Computed values

Formula; Space group; System; Functional; Result
InTi₂N MAX phase; -; [0001] axis strained uniaxially by -1.5%; PET-OMAD-S (machine-learned potential); "energy difference ΔE with respect to the unstrained lattice 1.781 meV atom⁻¹; uniaxial tensile stress (negative in compression) -2.700 GPa"
CuLiS; P6₃/mmc; -; PET-OMat-S+D3(BJ) (machine-learned potential); V/N 13.7 Å³ per atom